Simulation summary

thermal atomic layer deposition of copper on Cu(111) with copper acetylacetonate (Cu(acac)2) followed by O$_3$ and then H$_2$, doses: 10 Pa for 2 s then 100 Pa for 10 s then 100 Pa for 10 s, with 5 s purges, acac: acetylacetonate
functional: a mean-field microkinetic model on RPBE//rev-vdW-DF2 (worse than guessing on published processes)
remark: this model missed its lab check; the precursor already loosens a ligand as it lands; the model has no sink for the precursor's carbon, so any that stays limits growth; saturation is unsure, as dense layers rebuild the surface; no growth of Cu; that may be false, as this functional puts deposition too far uphill
net Cu gain per ALD cycle at a substrate temperature of 300 °C: 0.00 atoms/nm²
net Cu gain per ALD cycle at a substrate temperature of 400 °C: 0.00 atoms/nm²